Calculated properties

Compound, Symmetry, Case, Method, Remark, A_iso(¹³⁹La) [MHz], Lanthanum-139 axial hyperfine parameter b (with A∥ = a + 2b) [MHz]
monoclinic ZrO2, -, "La-Ti pair (La_Zr–Ti_Zr), charge 0, spin 1/2, about C1 symmetry, nucleus: La with 7 O at 2.24 to 2.50 Å, part of the defect, 4.49 Å from the atom with the most spin", DFT-HSE06, "a lower, rearranged state exists; the isotropic part lacks core polarization", 52.8, 13.9
hexagonal La2O3, -, "Zr-vacancy pair (Zr_La–V_O), charge 0, spin 1/2, on the O site with 4 La at a mean 2.39 Å, about Cs symmetry, nucleus: La with 6 O at 2.34 to 2.78 Å, 3.76 Å from the atom with the most spin", DD-PBE0 on HSE06 geometries, "hardly checked against measurements for such a metal; this charge is never the stable one; the orbital term is left out, and may be large; the isotropic part lacks core polarization", 91.0, 12.3
ordered Hf0.5Zr0.5O2, "Pc, #7", "Al-La pair (Al_Hf–La_Hf), polar orthorhombic phase, Hf and Zr in alternate (001) planes, charge -1, spin 1/2, about C1 symmetry, nucleus: La with 8 O at 2.21 to 2.95 Å, part of the defect, 2.6 Å from the atom with the most spin", DFT-HSE06, this charge is never the stable one; the isotropic part lacks core polarization, 35.8, 16.0